First-principles data

| formula | space group | case | method | remark | result |
|---|---|---|---|---|---|
| Ge3Si3N8 | C2 | -4.5% uniaxial strain along [001] | PET-OMat-S (machine-learned potential) | - | ΔE vs. the undeformed cell 13.94 meV atom⁻¹; uniaxial normal stress (compression negative) -9.421 GPa |
| Cu$_3$Fe$_3$SSe$_5$ | P3m1 | +2% biaxial strain parallel to (0001) | rev-vdW-DF2 | - | lattice parameter a 3.902 Å; c lattice constant 17.82 Å; ρ$_{calc}$ 5.547 g/cm^3; mean nearest-neighbor separation 2.349 Å; min. Se–1NN distance 2.353 Å; longest Se–neighbour distance in the first coordination sphere 2.547 Å |
| InSbSeTe$_2$ | - | atomically thin sheet | r2SCAN meta-GGA | - | VBM depth below vacuum 5.70 eV |
| ScBi$_2$AlO$_6$ | R3 | - | DFT (PBEsol) | doubtful | directional harmonic mean hole mass ⟨1/m$_h$*⟩⁻¹ 1.691 m_e |
| Ge$_2$CO$_2$ | I$\bar{4}$m2 | under biaxial strain of -2.4% in the (001) plane, other dimensions fixed | PBE+D3(BJ) | without LO-TO splitting | ω$_{max}$(Γ) 813 1/cm |
| Mg4SSeTe2 | P3m1 | - | MACE-MPA-0 (machine-learned potential) | without LO-TO splitting | ω$_{max}$(Γ) 340 1/cm |
| CaBa$_3$O$_8$ | R$\bar{3}$ | - | DFT-LDA | doubtful | formation energy -2.13 eV per atom |
| Ni3Sb | Pm-3m | - | DFT (PBE) | without LO-TO splitting | ω$_{max}$(Γ) 237 1/cm |